Calculated properties

Nb<sub>2</sub>Re (Fmmm, orthorhombic) was studied in PBEsol, where its E<sub>f</sub> equals -0.14 eV per atom.

In<sub>6</sub>P<sub>5</sub>As (Cm, monoclinic) was studied in rSCAN (remark: doubtful: it includes the strain energy of another functional's geometry), where its E<sub>f</sub> equals -0.38 eV per atom.

Within r2SCAN+rVV10, Pb2Sn2TeSSe2 (P4/mmm, #123) ((3+3) SL) (remark: doubtful: it includes the strain energy of another functional's geometry) is found to have an E<sub>f</sub> of -0.49 eV per atom.

Within PBEsol, V<sub>2</sub>TaNbO<sub>8</sub> (P-4m2, tetragonal) (periodic 1/1 multilayer) is found to have an E<sub>f</sub> of -2.60 eV per atom.

Within PBE, PtPdSiGe (Pc, monoclinic) (periodic 2/2 multilayer) is found to have an E<sub>f</sub> of -0.53 eV per atom.

TiMoSe2S2 (P3m1) (4 + 4 superlattice) was studied in PBE+D3(BJ), where its E<sub>f</sub> equals -0.96 eV per atom.

Within PW91, PbSnSeS (P4/mmm, tetragonal) (remark: doubtful: it includes the strain energy of another functional's geometry) is found to have an E<sub>f</sub> of -0.54 eV per atom.

Within PBEsol, LiAsSe2 (Cm) is found to have an E<sub>f</sub> of -0.56 eV per atom.

Within PBE, TaNbAsP (Cm, monoclinic) (periodic 1/1 multilayer) is found to have an E<sub>f</sub> of -0.80 eV per atom.

Pb<sub>2</sub>ZrRuO<sub>6</sub> (R3m, rhombohedral) was studied in MACE-MPA-0 (machine-learned potential), where its E<sub>f</sub> equals -1.85 eV per atom.

Within r2SCAN, CsAuTe (Pmma, orthorhombic) (remark: doubtful: it includes the strain energy of another functional's geometry) is found to have an E<sub>f</sub> of -0.83 eV per atom.

TaSnSe<sub>4</sub> (P2/m, monoclinic) was studied in r2SCAN (remark: doubtful: it includes the strain energy of another functional's geometry), where its E<sub>f</sub> equals -0.63 eV per atom.

MnFeCo<sub>2</sub>Pt<sub>2</sub>Ni<sub>2</sub> (Pmmm, orthorhombic) (periodic 2/2 multilayer) was studied in BLYP, where its E<sub>f</sub> equals -0.16 eV per atom.

NbMoNi<sub>6</sub> (P2<sub>1</sub>/m, monoclinic) (periodic 2/2 multilayer) was studied in PBE, where its E<sub>f</sub> equals -0.21 eV per atom.

Within PBEsol, Sn<sub>4</sub>S<sub>2</sub>SeTe (Pm, monoclinic) is found to have an E<sub>f</sub> of -0.40 eV per atom.

Within PBE, HCdOCl (P6<sub>3</sub>mc, hexagonal) (remark: doubtful: it includes the strain energy of another functional's geometry) is found to have an E<sub>f</sub> of -1.09 eV per atom. In the lab, HCdOCl (P63mc) shows a formation enthalpy of -119 kcal/mol (298 K).

Within RPBE, ZrTiNbN3 (P3m1) (remark: doubtful: it includes the strain energy of another functional's geometry) is found to have an E<sub>f</sub> of -1.48 eV per atom.

Within PET-OMat-S (machine-learned potential), TaWCN (P3m1, trigonal) (periodic 2/2 multilayer) is found to have an E<sub>f</sub> of -0.07 eV per atom.

CoNiPtCu<sub>3</sub> (P3m1, trigonal) (periodic 1/1 multilayer) was studied in PBEsol, where its E<sub>f</sub> equals 0.03 eV per atom.

Within LDA+SOC, a two-dimensional structure of ZrS<sub>2</sub> (remark: doubtful: it includes the strain energy of another functional's geometry) is found to have an E<sub>f</sub> of -1.63 eV per atom.

Within MS2, MgCdZn<sub>2</sub>Te<sub>4</sub> (P3m1, trigonal) (periodic 1/1 multilayer) (remark: doubtful: it includes the strain energy of another functional's geometry) is found to have an E<sub>f</sub> of -0.51 eV per atom.

Within PET-OMat-S (machine-learned potential), FeCoB<sub>2</sub> (Amm2, orthorhombic) is found to have an E<sub>f</sub> of -0.36 eV per atom.

NbSiC<sub>2</sub> (P6<sub>3</sub>mc, hexagonal) was studied in PBEsol, where its E<sub>f</sub> equals 0.13 eV per atom.

Within r2SCAN, TaVC (P3m1) (remark: doubtful: it includes the strain energy of another functional's geometry) is found to have an E<sub>f</sub> of -0.60 eV per atom.

NiPtFe2 (P4/mmm) (1 + 1 superlattice) was studied in PBE, where its E<sub>f</sub> equals -0.12 eV per atom.

CuPt-ordered InGaSb2 (R3m) was studied in PBEsol, where its E<sub>f</sub> equals -0.07 eV per atom.

Within PBEsol, SnPtS<sub>2</sub>SeTe (Pm, monoclinic) (periodic 1/1 multilayer) is found to have an E<sub>f</sub> of -0.37 eV per atom.

HfZrSn<sub>2</sub>O<sub>8</sub> (P2<sub>1</sub>, monoclinic) (periodic 2/2 multilayer) was studied in r2SCAN, where its E<sub>f</sub> equals -2.83 eV per atom.

Hg2Zn2TeSSe2 (R3m, #160) ((1+1) SL) was studied in PBE+D4 (remark: doubtful: it includes the strain energy of another functional's geometry), where its E<sub>f</sub> equals -0.35 eV per atom.

Within TPSS, Sb<sub>3</sub>AlAs<sub>2</sub>P<sub>2</sub> (Pmm2, orthorhombic) (periodic 1/1 multilayer) (remark: doubtful: it includes the strain energy of another functional's geometry) is found to have an E<sub>f</sub> of -0.01 eV per atom.

Within SCAN, Ni2Pd2SiGe3 (Pm) (2 + 2 superlattice) (remark: doubtful: it includes the strain energy of another functional's geometry) is found to have an E<sub>f</sub> of -0.45 eV per atom.

Within PET-MAD-S 1.6 (machine-learned potential), MgNb<sub>3</sub> (Pm-3n, cubic) is found to have an E<sub>f</sub> of 0.26 eV per atom.